Formula & Space group & Theory & Remark & Magnetic moment [μB/atom] \\
\hline
monoclinic LiScF4 (lithium scandium tetrafluoride) & P2/c & r2SCAN meta-GGA & - & 0.00 \\
NaLiCu2S2 & Pmc21 & r2SCAN meta-GGA & - & 0.00 \\
tetragonal CaFe4P4 & P4/mmm & r2SCAN+rVV10 & - & 0.00 \\
alpha-zinc metaphosphate & - & r2SCAN+rVV10 & - & 0.00 \\
hexagonal Mo3SbSe3Tl3 & P6_3/m & r2SCAN meta-GGA & - & 0.00 \\
cubic IrK2NaO6 & Fm-3m & r2SCAN meta-GGA & - & 0.00 \\
cubic GdHg & Pm-3m & r2SCAN meta-GGA & - & 3.90 \\
triclinic Cu2O5W & P-1 & r2SCAN meta-GGA & - & 0.00 \\
orthorhombic Hf2Tc3W & Ama2 & r2SCAN meta-GGA & - & 0.00 \\
orthorhombic Al4CeCo & Pmma & r2SCAN meta-GGA & - & 0.18 \\
tetragonal CsTaCl6 (cesium hexachlorotantalate) & P4/nmm & r2SCAN+rVV10 & - & 0.00 \\
tetragonal EuLaNi4P4 & P4/mmm & r2SCAN meta-GGA & - & 0.00 \\
orthorhombic BaNiO2 & I2_12_12_1 & r2SCAN+U & - & 0.00 \\
rhombohedral As19Ba4Gd4Th12 & R3m & r2SCAN+rVV10 & the magnetic order is undecided & 0.36 \\
BiSc3O4Cl4 & Cmm2 & r2SCAN+rVV10 & - & 0.00 \\
LuOBr & Pmmn & r2SCAN+D4 & - & 0.00 \\